Calculated properties

HSE06 hybrid DFT gives a substitutional Al impurity next to a substitutional Al impurity (Al_Si–Al_Si) in Si-I (charge -1, spin 1/2, about D3d symmetry, nucleus: Si with 4 Si at 2.36 Å, 4.37 Å from the atom with the most spin, mean of 6 alike) a net spin on the atom (in its Voronoi cell) of -0.001 electrons.